DFT results

* reaction Rh(EtCp)(cod)* → Rh(EtCp)* + cod* on Rh(111) precovered with 5.7 CO per nm², 1.57 nm² cell, cod: 1,5-cyclooctadiene: harmonic transition-state theory on rev-vdW-DF2 (remark: this method missed its lab check on clean surfaces' barriers; the barrier may be too high, as the path starts above the reactants' lowest state; DFT didn't follow the whole path; may be too fast, as any rise to the separated fragments isn't counted) log10 of the forward rate constant in s⁻¹ (200 °C) -7.9, log10 of the forward rate constant in s⁻¹ (300 °C) -4.2, log10 of the forward rate constant in s⁻¹ (400 °C) -1.6
* gas-phase ligand exchange MoO2(acac)2 + BCl3 → MoO2(acac)Cl + BCl2OC(CH3)(CHC(CH3)(O)), acac: acetylacetonate: transition-state theory with Eckart tunneling on PW6B95-D3(BJ)//ωB97X-D3(BJ) (remark: not checked against measurements; part of the path wasn't followed, so the barrier may be higher) log10 of the rate constant in cm³ molecule⁻¹ s⁻¹ (100 °C, high-pressure limit) -19.5, log10 of the rate constant in cm³ molecule⁻¹ s⁻¹ (200 °C, high-pressure limit) -18.7, log10 of the rate constant in cm³ molecule⁻¹ s⁻¹ (300 °C, high-pressure limit) -18.1, log10 of the rate constant in cm³ molecule⁻¹ s⁻¹ (400 °C, high-pressure limit) -17.7
* amorphous In-Zn oxide (In:Zn = 5:1), In atom (bonded to 5 O and 1 H; to 5 O without the defect; 2.00 Å from the defect) at an O vacancy holding two H (charge 0; as two H on metals; the missing O was bonded to 3 In; nearest metals In at 2.0 Å, In at 2.3 Å, In at 2.5 Å, Zn at 2.9 Å and In at 3.4 Å): LAK on r2SCAN geometries (remark: such values missed their lab check, which had only other elements; a learned potential made the glass; the sign means little, as η is near 1) quadrupole coupling C_Q of ¹¹⁵In -43 MHz
* non-crystalline Ga-Zn oxide of metal composition Ga:Zn = 1:5, O atom (bonded to 4 Zn; 3.54 Å from the defect) at an O vacancy holding one H (charge -1; as H on metal; the missing O was bonded to 4 Zn; nearest metals Zn at 1.6 Å, Zn at 1.7 Å, Zn at 1.7 Å, Zn at 2.2 Å and Zn at 3.5 Å): LAK on r2SCAN geometries (remark: such values missed their lab check; a learned potential made the glass; metals trap two of the electrons, and in HSE06 such forms are almost never as stable as charge +1) quadrupole coupling C_Q of ¹⁷O -3.01 MHz